First-principles data

Task: estimate the r2SCAN+U result for Tl4PaU3O12 (Im-3m).
Answer: energy of formation -2.82 eV per atom